First-principles data

- the reaction AlH(acac)* → AlH* + acac* on Al-terminated RuAl(100), acac: acetylacetonate: r²SCAN+rVV10//rev-vdW-DF2 (remark: the same calculation in rev-vdW-DF2 missed its lab check; an earlier saddle may be higher; the saddle is mainly another motion than the bond's breaking) reaction barrier measured from the adsorbed reactant 1.80 eV
- H transfer from adsorbed SiH2Br to the Mo/Si-terminated tetragonal MoSi2(110) surface to give SiHBr* and H*: r²SCAN+rVV10//rev-vdW-DF2 (remark: the same calculation in rev-vdW-DF2 missed its lab check; a lower path, on which other bonds change too, may exist; further bonds break past the saddle) reaction barrier measured from the adsorbed reactant 0.58 eV